3R-CuInO2, (01-12) slab, top layer O, then CuIn, from the bulk band edges by HSE06 -> E_vac − E_CBM 3.91 eV
ordered Mg0.2Cd0.8Te (I-4m2, No. 119), native Cd interstitial (Cd_i) by r2SCAN+rVV10 with HSE06 band edges (remark: further charges may be stable) -> zero-phonon transition energy for hole capture by the q = +1 defect 1.44 eV, Franck–Condon relaxation energy on hole trapping by the +1 charge state 0.29 eV, ⟨ħω⟩ (h⁺ capture, initial q = +1) 19 meV, Huang–Rhys factor S (lower bound, hole capture, q = +1) 15.2, classical energy barrier for hole capture by multiphonon emission at charge +1 1.15 eV, vertical emission energy for radiative hole capture by the +1 state 1.15 eV
Dy2O3 (Ia-3, No. 206), Fe interstitial (Fe_i) by HSE06 -> photoluminescence linewidth at 300 K for recombination of a valence-band hole with the defect in charge state +1 0.65 eV
GeSb (C2/m, No. 12) by r2SCAN+rVV10 -> monolayer electron affinity χ 3.73 eV, geometric thickness of one layer (without vdW radii) 5.18 angstrom, centre-to-centre layer separation in the crystal 6.90 angstrom, distance of closest approach between atoms of different layers 3.58 angstrom
InAl7N8 (Cm), Dy on In's site, in equilibrium with the phases into which the crystal would decompose by r2SCAN with HSE06 band edges -> formation energy (charge +1, Fermi level at VBM) 1.00 eV, formation energy (charge 0, Fermi level at VBM) 1.60 eV
CrTaS4 (P2/m) by r2SCAN+rVV10 -> depth of the monolayer valence band maximum below the vacuum level 6.08 eV, monolayer electron affinity χ 5.96 eV, geometric thickness of one layer (without vdW radii) 2.88 angstrom, lattice strain on going from bulk to free-standing monolayer 0.0 %, centre-to-centre layer separation in the crystal 5.94 angstrom, distance of closest approach between atoms of different layers 3.62 angstrom
ZrHf (Hf content 50%) (P63/mmc, No. 194), random solid solution by r2SCAN -> formation energy 0.01 eV per atom
Sb2Te2S (R-3m), (01-111) surface, ending in Te over Sb, from the bulk band edges by r2SCAN+rVV10 -> ionization energy 4.53 eV
Pr6N3S4Br (Pnma, No. 62), (101) slab, top layer Pr, then Pr2NS2Br by r2SCAN -> displacement of surface praseodymium atoms away from the middle of the slab -0.22 angstrom
K2LiAlP2 (Ibam, No. 72), Li on the K site (Li_K), at the allowed chemical potentials that minimize its formation energy by r2SCAN with HSE06 band edges -> formation energy (charge +2, Fermi level at VBM) 1.22 eV, formation energy (charge 0, Fermi level at VBM) 0.47 eV, formation energy (charge -1, Fermi level at VBM) 2.98 eV, formation energy (charge -2, Fermi level at VBM) 6.38 eV
Er2O2Se (P-3m1, No. 164), (01-11) slab, top layer O, then Er, from the bulk band edges by r2SCAN (remark: 4f levels left out) -> ionization energy 5.15 eV
double perovskite Ba2NiMoO6, (111) slab, top layer half a layer of Ni, then BaO3 by r2SCAN+U -> γ_surf 1.05 J m-2
Co0.75Zn0.25Pt (P4/mmm, No. 123), random solid solution by r2SCAN -> volume 13.7 A^3/atom
stranskiite (CuZn2(AsO4)2), (11-1) slab, top layer O, then O and ZnO by r2SCAN -> displacement of surface oxygen atoms away from the middle of the slab 0.04 angstrom
MnIn4SnS8 (R3m, No. 160), (02-21) slab, top layer 2 S (out of 3 S), then S and, on the other side, top layer S (out of 3 S), then Mn by r2SCAN -> mean surface energy γ 0.38 J m-2, average tensile surface stress (τ11 + τ22)/2 1.2 N/m
gamma-SeO2, (010) slab, top layer O, then SeO (out of SeO3), 2 O (out of SeO3), Se, O, Se, 2 O and SeO by r2SCAN+rVV10 -> γ_surf 0.54 J m-2
Ta4Rh5 (I4/mmm), (110) surface, ending in half a plane of Rh over 2 Ta by r2SCAN -> electron work function 4.30 eV
bulk 2H-MoS2, As interstitial migration, charge state 0, unpaired electrons: 1 by HSE06 (remark: r2SCAN's barrier changed by -0.16 eV from the smaller supercell to the larger, so it may not be converged in the cell's size; By r2SCAN's final energies the form with 3 unpaired electrons is 0.04 eV lower, but its own barrier failed a test) -> migration energy in the (0 0 1) plane 0.19 eV
SrTiO3 (P4mm), La on Sr's site by r2SCAN with HSE06 band edges (remark: By its imaginary polar vibration the perfect crystal would distort at 0 K, and these numbers are for the undistorted form) -> transition level ε(1+/0) measured from the VBM 3.36 eV, transition level ε(1+/0) measured down from the CBM 0.00 eV
alpha-SnO (P4/nmm, No. 129), pair made of an In dopant on a Sn site and a F dopant on an O site (In_Sn–F_O) by HSE06 (remark: shallow levels aren't counted) -> most favorable charge state for all EF from VBM to CBM 0 e
LaBi3Se6 (P21/m), N on Se's site, site 2e at 0.97 0.25 0.11 by r2SCAN+rVV10 with HSE06 band edges (remark: further charges may be stable) -> transition level ε(2+/1-) measured from the VBM 0.26 eV, transition level ε(2+/1-) measured down from the CBM 1.31 eV
Ni3Pd2 (R-3m), (0001) surface, ending in Pd over Ni by r2SCAN -> displacement of surface palladium atoms away from the middle of the slab -0.02 angstrom
corundum-type Mg4Ta2O9 (P-3c1, No. 165), O vacancy (V_O), 6f site at (0.29, 0, 0.25) by HSE06 (remark: further charges may be stable) -> photoluminescence linewidth at 300 K for recombination of a valence-band hole with the defect in charge state +1 0.73 eV
Hf2(CN2)N2 (P-3m1, No. 164), C_N + N_C antisite pair, charge: 0 by r2SCAN -> formation energy of a pair of neighbouring anti-site defects 2.74 eV